Simulation summary

When the Ca-F pair (Ca_Hf–F_i) in monoclinic HfO2 (N↑ − N↓ equivalent to 1 μB at q = -2 and 0 μB at q = -3, higher-lying local minimum at q = -3) is calculated with HISS (remark: one charge is never the lowest (negative U); such values missed their lab check), the E(q = -2, Req of q = -3) − E(q = -2, Req of q = -2) is 1.65 eV, the HR factor, q = -2, starting at the q = -3 geometry is 45, the effective vibrational quantum ħΩ at charge -2 along the generalized coordinate Q between charge states -2 and -3 is 33 meV, the E(q = -3, Req of q = -2) − E(q = -3, Req of q = -3) is 1.91 eV, the HR factor, q = -3, starting at the q = -2 geometry is 53 and the effective vibrational quantum ħΩ at charge -3 along the generalized coordinate Q between charge states -2 and -3 is 33 meV.
We ran PBEsol on rescaled r2SCAN geometries on a free-standing 0.41 nm diameter [001] nanowire of HfSi2 (Cmcm) (3 atoms per repeat, as HfSi2, 300 K, current along the wire) (remark: not checked against measurements; functionals differ widely on its moments) and found that its ballistic conductance at -0.2 eV relative to the Fermi level is 2.07 G₀, its ballistic conductance at -0.1 eV relative to the Fermi level is 1.96 G₀, its ballistic conductance at +0.1 eV relative to the Fermi level is 3.48 G₀ and its ballistic conductance at +0.2 eV relative to the Fermi level is 2.64 G₀.
We ran DFT (PBEsol) on the band of the torsion of CH3 bonded to N (4 modes per cell) at the reacting site after the step Hf(NEtMe)4 → Hf(NEtMe)3* + NEtMe* on bare Ge(100), with buckled dimers (p(2×2)) (1.3 nm² cell) (remark: not checked against measurements; another conformer than in r2SCAN+rVV10; the product may have lower forms) and found that its infrared intensity per cell for polarization perpendicular to the surface is 1.6 km/mol.
When the aqueous oxidation of the Si-B bond of SiH2(OH)-BH3⁻ (a cluster model of boron-doped silicon) by H2SO5 (3 further explicit waters, etchant at 1 mol/L, its parts already together, multistep oxidation) is calculated with LC-ωPBE-D3(BJ)/SMD//B3LYP-D4 (remark: this method missed its lab check; in ωB97M-V/SMD it lies below a neighboring minimum, so is no barrier from that side), the ΔG‡ for H transfer via TS3 measured from the separated reactants at 25 °C is -3.8 kJ/mol.
When Ag substituting for Sn (Ag_Sn) in rutile SnO2 (spin-1/2 defect with charge 0, near-C_2h configuration) is calculated with DD-PBE0 on HSE06 geometries, the net spin magnetization summed over all Ag sites is 0.34 electrons, the net spin magnetization summed over all O sites is 0.66 electrons and the net spin magnetization summed over all Sn sites is 0.00 electrons.
When an As dangling bond (backed by one As, one Ga and one In) near the interface of Al2O3 on As-terminated In0.5Ga0.5As(001) (1.4 Å into the In0.5Ga0.5As from interface 2, the lower As-terminated (001) face of In0.5Ga0.5As against Al2O3, total charge 0, reaction: As-H + H′2 → As-H′ + HH′) is calculated with RPBE (remark: one path at one site in one model; an end point may not be fully relaxed; more than one step, with one saddle converged; the path dips below its start; not checked against measurements), the ΔE‡ (forward) is 0.64 eV.
When Ca on Ga's site next to interstitial Li in beta-Ga2O3 (C2/m) (in its lowest form at each charge) is calculated with r2SCAN meta-GGA (remark: not checked against measurements), the relaxation volume in charge state 0 is 18.6 Å³, the strain derivative of the formation energy in charge state 0 under tensile biaxial strain in the (001) plane is -390 meV/% and the strain coefficient of the formation energy for uniaxial stress along [100], tension positive, charge state q = 0 is -154 meV/%.
When an O atom (bonded to 2 Ga and 1 Zn; 3.03 Å from the defect) at an O vacancy (charge +2; the missing O was bonded to 2 Ga and 1 Zn; nearest metals Zn at 1.8 Å, Ga at 2.1 Å, Ga at 2.6 Å, Zn at 3.0 Å and Ga at 3.3 Å) in amorphous gallium-zinc oxide (2:1 Ga:Zn) is calculated with LAK on r2SCAN geometries (remark: such values missed their lab check; a learned potential made the glass), the ¹⁷O quadrupolar coupling constant C_Q is 5.57 MHz.